Simulation summary

Compound, System, Functional, Directional harmonic mean hole mass ⟨1/m_h*⟩⁻¹ [m_e]
pyrochlore In2Ge2O7, at p = 2 GPa, r2SCAN+D3(BJ), 1.857